Simulation summary

| formula | symmetry | system | functional | N(E) within ~0.4 eV of E_F [states/eV per atom] |
|---|---|---|---|---|
| V2AlC MAX phase | P63/mmc | Sb substituting for Al, 1 in 8 | r2SCAN+SOC | 0.566 |
| Pd3CuGa2 | C2/c | - | DFT (r2SCAN) | 0.254 |